Task: estimate the r2SCAN meta-GGA result for a (11-20) slab of trigonal Sn<sub>6</sub>Cu<sub>3</sub>AuCo<sub>2</sub> (space group #149) (7.0 Å film).
Answer: γ<sub>surf</sub> 0.98 J/m2

Q: What does HSE06 hybrid DFT give for orthorhombic Fe<sub>2</sub>CsSbP (space group #63)?
A: The computed band gap is 0.00 eV.

Task: estimate the r2SCAN+SOC result for the (100) surface of Rh2In2Sn (space group P4/mbm) (7.1 Å film).
Answer: work function φ 4.54 eV

Task: estimate the DFT (PBEsol) result for monoclinic AlCuPt<sub>4</sub>Co<sub>2</sub> (space group #8).
Answer: volume 13.4 A^3/atom

Task: estimate the HSE06 hybrid DFT result for a (010) slab of monoclinic In<sub>3</sub>ScS<sub>6</sub> (space group #11) (5.7 Å film).
Answer: computed band gap 2.06 eV

Q: What does DFT (PBEsol) give for a (010) slab of orthorhombic Sn<sub>4</sub>Co (space group #68) (11.5 Å film)?
A: The mean distance to the closest neighbouring atom is 2.639 Å, the separation of the film's two opposite outermost atomic planes is 8.585 Å and the shortest nearest-neighbor distance is 2.605 Å.

Q: What does PET-OMAD-S (machine-learned potential) give for Cu12GaGe3 (space group Fmm2)?
A: The Voigt–Reuss–Hill shear modulus is 43.67 GPa, the Hill Young's modulus E<sub>H</sub> is 117.5 GPa, the highest phonon frequency at q = 0 for the cell used in the calculation is 236.4 1/cm, the alloy formation enthalpy from the Pmmn parent compounds Cu<sub>3</sub>Ge and Cu<sub>3</sub>Ga is -2.322 meV atom⁻¹, the Poisson's ratio ν<sub>H</sub> in the Hill approximation is 0.345 and the speed of sound (longitudinal, polycrystalline) is 4.533 km/s.

Task: estimate the HSE06 hybrid DFT result for a neutral Be vacancy (12-fold site) in Be17Ta2 (space group R-3m) (38-atom cell).
Answer: average DOS within approximately ±0.4 eV of the Fermi level 0.157 states/eV per atom